formula  symmetry  case  theory  remark  result
NaAgMnTe2  P3m1  tellurium-site sulfur (next to 1 Ag and 3 Mn), 1 out of 12  r²SCAN+rVV10  not the ground state  net μ_spin per cell 30 μ_B; largest local magnetic moment (spin contribution) 4.535 μ_B
Li4OsH6  R-3c  osmium-site cobalt, 1 out of 4  DFT (PBEsol)  -  substitution energy 0.85 eV